formula & symmetry & system & theory & remark & result \\
\hline
gas-phase reaction AlH(CH3)2 → AlH(CH2) + CH4 & - & - & CCSD(T)//PBE0-D3(BJ) & not checked against measurements & molar enthalpy of reaction at 298 K 254.8 kJ mol⁻¹ \\
HfSiO4 & I41/amd & vacancy of Hf, charge +1, spin 1/2, about C1 symmetry, nucleus: Hf with 8 O at 2.05 to 2.38 Å, 2.34 Å from the atom with the most spin & r2SCAN on HSE06 geometries & the state is in doubt; the isotropic part lacks core polarization & ¹⁷⁷Hf Fermi contact hyperfine interaction -12.1 MHz; dipolar ¹⁷⁷Hf hyperfine coupling constant T (A∥ = a$_{iso}$ + 2T) -0.61 MHz \\
SiO$_{2}$(0001) (α-quartz) with a surface hydroxyl density of 9.7 nm⁻² in the form of geminal silanols & - & etch step (*O)SiF3 + H2O(g) → *OH + SiF3(OH)(g) (H2O breaking the last Si-O back bond; once the site has reacted with 1 HF), 1.44 nm² cell & HSE06-D3(BJ)//r2SCAN+rVV10 & not checked against measurements & E$_{ads}$ before reaction (negative = bound) -0.42 eV; energy of reaction between the separated reactants and the separated products 0.13 eV; ΔE (separated reactants → separated products, best site) 0.09 eV; reaction energy with products still adsorbed, relative to the separated reactants -0.38 eV; energy change on desorption of the gaseous product 0.51 eV \\
formation of RuO$_{2}$(HCOO)(OH) from RuO$_{4}$ and HCHO via gas-phase addition & - & - & ωB97M-V//ωB97X-D3(BJ) & not checked against measurements; spin-contaminated; part of the path wasn't followed, so the barrier may be higher & activation enthalpy at 298 K relative to the separated reactants on the singlet surface 50.3 kJ mol⁻¹ \\
interstitial O$_{2}$ in amorphous Ga-Zn-O (Ga:Zn = 2:1) & - & at a site beside a void where it rests at charge 0 as a triplet O2 molecule, with O bonded to no metal, and O bonded to no metal & DFT (r2SCAN) & a learned potential made the glass; not checked against measurements, and a related check on crystals missed; one site in one model & effective correlation energy U -0.24 eV \\
amorphous InGaZnO4 (cooled at 270 K/ps) & - & O atom (bonded to 1 Ga and 2 Zn; 3.08 Å from the defect) at an O vacancy holding one H (charge +1; as H on metal; the missing O was bonded to 2 In and 2 Ga; nearest metals Ga at 1.9 Å, In at 2.2 Å, Ga at 2.6 Å, In at 2.8 Å and In at 3.5 Å) & DFT (r2SCAN) & not checked against measurements; a learned potential made the glass; without the cell's charged background, about 0.2 eV higher per unit of positive charge; with the core hole its sign may differ & initial-state chemical shift of the O 1s binding energy from its mean in the defect-free film -0.65 eV; O 1s binding energy shift without final-state effects, relative to the same atom in the absence of the defect -0.17 eV \\
CH$_{2}$N adsorbed on the (100) facet of RuAl with Al as the terminating layer & - & - & optB88-vdW//rev-vdW-DF2 & the same calculation in rev-vdW-DF2 missed its lab check & ΔE$_{form}$ with CH$_{4}$, NH$_{3}$ and H$_{2}$ gases as the energy reference 0.99 eV \\
two-atom system of uncharged Ti and V in free space & - & lowest electronic state found, spin-unrestricted & scalar-relativistic r2SCAN & - & ⟨S²⟩ at 1.8 Å 3.88 \\
SiI$_{3}$* → SiI$_{2}$* + I* on the Sc/Si-terminated ScSi(010) surface (lattice constants c < a < b) & - & - & harmonic transition-state theory on r2SCAN+rVV10//rev-vdW-DF2 & the same calculation in rev-vdW-DF2 missed its lab check on barriers; the program warned about an electronic state; the saddle is mainly another motion than the bond's breaking; a reactant or product has no intact minimum; further bonds break past the saddle & log10(k$_{1}$/s⁻¹), forward step, T = 200 °C 9.8; log10(k$_{1}$/s⁻¹), forward step, T = 300 °C 10.3; log10(k$_{1}$/s⁻¹), forward step, T = 400 °C 10.6 \\
aqueous [Cu(C$_{6}$H$_{5}$N$_{3}$)(H$_{2}$O)$_{2}$]⁺ ion & - & T-shaped, singlet, ligand bound by 1 ring N, protonated at ring N; ligand, in any protonation state: benzotriazole & B3LYP-D4/C-PCM with 12 explicit outer waters & - & avg. d(Cu–N_ring) 1.930 angstrom; mean Cu–O(water) bond distance 2.087 angstrom; hydrogen-bond number N$_{HB}$ (donor: solute, acceptor: outer waters) 5; H-bond count with outer waters (solute as acceptor) 3 \\
dissociative attachment of a free electron to AlHCl (gas phase, products AlCl⁻ and H) & - & - & B2GP-PLYP-D3(BJ)//ωB97X-D3(BJ) & not checked against measurements & thermochemical reaction threshold ΔE(0 K) 1.38 eV \\
amorphous In-Ga-Zn-O (In:Ga:Zn = 2:1:3) & - & O atom (bonded to 1 In, 1 Ga and 2 Zn; 3.04 Å from the defect) at an O vacancy (charge 0; the missing O was bonded to 1 In, 2 Ga and 1 Zn; nearest metals Ga at 1.5 Å, In at 1.9 Å, Zn at 2.0 Å, Ga at 2.4 Å and In at 3.2 Å) & DFT (r2SCAN) & not checked against measurements; a learned potential made the glass; with the core hole its sign may differ & initial-state chemical shift of the O 1s binding energy from its mean in the defect-free film 0.35 eV; O 1s binding energy shift without final-state effects, relative to the same atom in the absence of the defect -0.28 eV \\
thiophene adsorbed on W(110), with half a layer of O in threefold hollows (2×1) & - & coverage 0.88 per nm², intact & r2SCAN+rVV10 & - & Q$_{Bader}$(adsorbate), net 0.12 e; ΔΦ -0.79 eV \\
wurtzite GaN & P63mc & Sn on Ga's site next to a vacancy of Ga, in the lowest form on its migration path & hybrid DFT (HSE06) & a rival form or path lies close; not checked against measurements & relaxation volume ΔV$_{rel}$ of the -2 charge state, Fermi energy at the valence band edge 9.3 Å3; relaxation volume in charge state -2 with the Fermi level at the conduction band minimum -2.9 Å3 \\
two-atom system of uncharged O and Kr in free space & - & lowest electronic state found, relative to the separate atoms & scalar-relativistic LDA & not checked against measurements & interatomic potential at 1 Å 40.57 eV; interatomic potential at 1.1 Å 22.64 eV; interatomic potential at 1.2 Å 12.29 eV; interatomic potential at 1.3 Å 6.369 eV; interatomic potential at 1.4 Å 3.039 eV; interatomic potential at 1.5 Å 1.232 eV \\
gas-phase ion-pair formation e⁻ + Si(nPr)F3 → SiF3⁻ + nPr⁺ (rearranged) + e⁻ & - & - & ωB97M-V//ωB97X-D3(BJ) & not checked against measurements & thermochemical reaction threshold ΔE(0 K) 8.81 eV \\
Zn-Zr co-doped wurtzite Al$_{0.75}$Sc$_{0.25}$N with 4.17% Zn and 4.17% Zr on the cation sites & - & stress-free, one quasi-random Al32Sc12Zr2Zn2N48 cell & r2SCAN+rVV10 & - & volume per cation site 22.94 Å3; axial ratio 1.543; mean dimensionless internal parameter, u 0.3925 \\
transition state of the gas-phase abstraction Ti(N(CH3)2)3Cp + H → Ti(CH3NCH2)(N(CH3)2)2Cp + H2 & - & doublet path & ωB97X-D3(BJ) & - & imaginary frequency magnitude 751 cm^-1; total Hirshfeld charge of the reactant 1 fragment 0.06 e; net spin population (α − β) on the first reactant moiety 0.41 \\
Mn solutes at the symmetric Σ11 (113)[1$\bar{1}$0] tilt boundary in fcc Cu & - & substituting for Cu, 3.14 solute atoms per nm² & DFT (PBEsol) & - & m_Mn, magnetic moment of the Mn solute 3.62 μB \\
free-standing (112) slab of tetragonal (P42/nmc) ZrO$_{2}$ with 8 cation layers & - & indexed on a 3.6 × 3.6 × 5.2 Å cell, with 1 × (O added as a peroxide) on each face per 37 Å² cell & r2SCAN+rVV10 & not checked against measurements & effective coordination number (ECN) in cation layer 1 from the surface, top and bottom averaged 5.8; effective coordination number (ECN) in cation layer 2 from the surface, top and bottom averaged 6.7; effective coordination number (ECN) in cation layer 3 from the surface, top and bottom averaged 7.3; effective coordination number (ECN) in cation layer 4 from the surface, top and bottom averaged 6.4 \\
F on O's site in amorphous In-Ga-Zn oxide (In:Ga:Zn = 5:1:3) & - & charge -1, as a fluoride ion, with two electrons trapped near it, with F bonded to Ga at 1.99 Å, In at 2.28 Å, In at 2.36 Å, In at 2.39 Å & DFT (r2SCAN) & a learned potential made the glass; in a larger cell the conduction band may take its electrons & highest local vibrational mode frequency of the defect (harmonic, frozen host) 398 cm^-1; Bader partial charge on that fluorine -0.83 e \\
gas-phase reaction SiCl3(Me-amd) → SiCl2(Me-amd) + Cl & - & Me-amd: N,N'-dimethylacetamidinato & a collision-limit estimate on r2SCAN-D4//PBE0-D3(BJ) & not checked against measurements & log10 of the upper-bound first-order rate constant (s⁻¹) in the high-pressure limit at 200 °C -30.2; log10 of the upper-bound first-order rate constant (s⁻¹) in the high-pressure limit at 300 °C -21.8; log10 of the upper-bound first-order rate constant (s⁻¹) in the high-pressure limit at 400 °C -16.0 \\
O-transfer channel of the gas-phase Co(CO)2(NO) + N2O reaction leading to CoO(CO)2(NO) + N2 & - & - & PW6B95-D3(BJ)//ωB97X-D3(BJ) & the same calculation in ωB97M-V missed its lab check on activation energies; spin-contaminated; a lower saddle may exist; one step's saddle wasn't found in DFT & TS enthalpy at 298 K vs. separated reactants (triplet path, step 1 of 2) 114.8 kJ mol⁻¹ \\
zinc-blende indium phosphide & - & Cu$_{\mathrm{i}}$ center, charge +1, no free-carrier scattering, 1e20 defects/cm³ & r2SCAN + T-matrix and Boltzmann transport & this method missed its lab check on dopants that give free carriers; the defect's scattering is probably a little low; rough, as an atom is too loosely held to be harmonic & mean phonon-defect scattering rate τ⁻¹ at 0.5 THz from the force-constant perturbation V$_{K}$ alone 0.0093 ns⁻¹; mean phonon-defect scattering rate τ⁻¹ at 1 THz from the force-constant perturbation V$_{K}$ alone 0.39 ns⁻¹; mean phonon-defect scattering rate τ⁻¹ at 1.5 THz from the force-constant perturbation V$_{K}$ alone 11 ns⁻¹; mean phonon-defect scattering rate τ⁻¹ at 2 THz from the force-constant perturbation V$_{K}$ alone 39 ns⁻¹; mean phonon-defect scattering rate τ⁻¹ at 3 THz from the force-constant perturbation V$_{K}$ alone 37 ns⁻¹ \\
the gas-phase ion-pair formation e⁻ + BCl2(NHMe) → BCl(NHMe)⁺ + Cl⁻ + e⁻ & - & - & B2GP-PLYP-D3(BJ)//ωB97X-D3(BJ) & not checked against measurements & thermochemical reaction threshold ΔE(0 K) 8.17 eV \\
interstitial Co in amorphous CaMgSi$_{2}$O$_{6}$ & - & charge -1, Fermi level at mid-gap, mean over cells' lowest sites & DFT (r2SCAN) & not checked against measurements; a learned potential made the glass & solution energy relative to bulk Co 4.04 eV; solution energy relative to an isolated Co atom -0.59 eV \\
amorphous In-Ga-Zn-O (In:Ga:Zn = 4:2:3) & - & In atom (bonded to 6 O; 3.96 Å from the defect) at an O vacancy holding one H (charge -1; as H on metal; the missing O was bonded to 3 In and 1 Zn; nearest metals In at 1.9 Å, In at 2.2 Å, In at 2.2 Å, In at 2.4 Å and Zn at 2.9 Å) & DFT (r2SCAN) & not checked against measurements; a learned potential made the glass; it may ionize in a larger cell; metals trap two of the electrons, and in HSE06 such forms are almost never as stable as charge +1; without the cell's charged background, about 0.2 eV higher per unit of positive charge; with the core hole its sign may differ & initial-state chemical shift of the In 1s binding energy from its mean in the defect-free film -0.07 eV; In 1s binding energy shift without final-state effects, relative to the same atom in the absence of the defect -0.10 eV \\
Pca2₁ HfO$_{2}$ with 6.25% Ti on the cation sites & - & (111) film at -2% biaxial strain, one quasi-random Hf30Ti2O64 cell, single domain, axis 1 the long one and 3 along the polarization as counted from fluorite & DFT (LDA) & not checked against measurements & second-order elastic constant C44 97 GPa; second-order elastic constant C55 110 GPa; second-order elastic constant C66 153 GPa \\
Al(CH$_{3}$)$_{3}$ + CuI → Al(CH$_{3}$)$_{3}$I + Cu reaction with all species adsorbed on Al-terminated θ-CuAl$_{2}$(001) & - & - & RPBE//rev-vdW-DF2 & this method puts whole depositions too far uphill; the surface itself rearranges & reaction energy at infinite separation of the adsorbed species 0.40 eV \\
the reaction NH3* → NH2* + H* on Mo(110) precovered with 1.7 (Cp) per nm² & - & 1.75 nm² cell & optB88-vdW//rev-vdW-DF2 & the same calculation in rev-vdW-DF2 missed its lab check on clean surfaces' barriers & reaction barrier measured from the adsorbed reactant 0.80 eV; E$_{a}$ of the reverse step, with the products adsorbed apart as the reference 1.71 eV \\
zinc-blende boron arsenide & - & Cl$_{\mathrm{As}}$ center, neutral, 2 unpaired electrons & DFT (r2SCAN) & - & Cl-B bond length (2 nearest B atoms) 1.97 angstrom; Cl–B stretching force constant for the 2 nearest B neighbors 2.4 eV/Å²; separation between chlorine and its 3rd closest neighbouring boron atom 2.68 angstrom; Cl–B stretching force constant for the 3rd nearest B atom 1.5 eV/Å²; interatomic distance r(Cl–B) to the 4th closest B atom 2.72 angstrom; bond-stretching force constant k between Cl and its 4th closest B atom 1.9 eV/Å² \\
diamond cubic silicon & - & Nb$_{\mathrm{Si}}$ center, charge -1, spin 1, about Td symmetry, nucleus: Nb with 4 Si at 2.50 Å, part of the defect and with the most spin & DD-PBE0 on HSE06 geometries & transition-metal guests' couplings missed their lab check; the orbital term is left out, and may be large & axial part (A∥ − A$_{iso}$)/2 of the niobium-93 hyperfine tensor 0.00 MHz \\